| compound | symmetry | method | remark | result | measured |
|---|---|---|---|---|---|
| Sc2GeSe | Pmmn | DFT-r2SCAN | - | mean interband ε2 from 800 to 2500 nm 17 | - |
| Bi4AgPt3Sr2 | P-4m2 | r2SCAN+rVV10 | - | mean Bader charge (Sr) 1.45 e; mean Bader charge (Pt) -1.11 e; mean Bader charge (Ag) -0.22 e; mean Bader charge (Bi) 0.16 e | - |
| ordered SrGa1.5Al0.5 | P-6m2 | DFT-r2SCAN | - | reflectance (450 nm) 38 %; reflectance (550 nm) 38 %; reflectance (633 nm) 52 %; reflectance (650 nm) 52 % | - |
| Ga2Sr2Ge3 | Cmcm | DFT-r2SCAN | - | interband ε2 (3 eV) 16; interband ε2 (5 eV) 5.8 | - |
| PuNi3-type Fe3Gd | R-3m | DFT-r2SCAN | - | nearest neighbours (Fe–Fe) 2.46 Å; nearest neighbours (Gd–Fe) 3.01 Å | - |
| Fe5Si3 | P63/mcm | DFT-r2SCAN | - | largest spin moment within a sphere 2.45 μB; best other order less best altermagnet -225 meV per magnetic atom | ordered moment 1.55 μB (D8_8 (Mn5Si3 type), for Fe, 0 K, 6g site) |
| OsIn3K3O8 | R-3m | DFT-r2SCAN | - | electron density of states mass 6.6 m_e; effective density of conduction states at 300 K 4.2e+20 per cm³; distance to the next conduction band of its spin 0.06 eV; hole mass 9.0 m_e; hole density of states mass 11 m_e; effective density of valence states at 300 K 9.1e+20 per cm³ | - |
| ZnRu5Y6 | Immm | DFT-r2SCAN | - | mean Bader charge (Y) 1.50 e; mean Bader charge (Ru) -1.62 e; mean Bader charge (Zn) -0.92 e | - |
| IrNiSe4 | P2/m | r2SCAN+rVV10 | metallic, and in good metals electrons carry most of the heat | bulk over shear modulus 2.22; longitudinal sound speed 3.65 km/s; transverse sound speed 1.94 km/s; mean sound speed 2.17 km/s; Debye temperature 242 K; minimum lattice thermal conductivity 0.59 W/(m K) | - |
| HfVPd6 | P4/mmm | DFT-r2SCAN | - | interband ε2 (3 eV) 21; interband ε2 (5 eV) 7.0 | - |
| AuCuBa2P2 | P-6m2 | r2SCAN+rVV10 | - | interband ε2 (3 eV) 8.5; interband ε2 (5 eV) 6.6 | - |
| TaV4Fe5 | P4/mmm | DFT-r2SCAN | - | field gradient Vzz (Ta) 2.24 ×10²¹ V/m²; field gradient's asymmetry (Ta) 0.00; quadrupole coupling size (Ta) 172 MHz; highest NQR line (Ta) 36.8 MHz | - |
| Eu2Re2O7 | Ima2 | DFT-r2SCAN | - | mean Bader basin volume (Eu) 16.4 Å³; mean Bader basin volume (Re) 11.0 Å³; mean Bader basin volume (O) 12.5 Å³ | - |
| CeS2I2 | P-1 | r2SCAN+rVV10 | - | effective density of valence states at 300 K 3.3e+20 per cm³; distance to the next valence band 0.26 eV | - |
| AlCo2Y2 | Cmmm | DFT-r2SCAN | - | magnetic moment 0.00 μB per atom | - |
| La5Ge3Se | P63/mcm | DFT-r2SCAN | - | volume 29.1 Å³ per atom | - |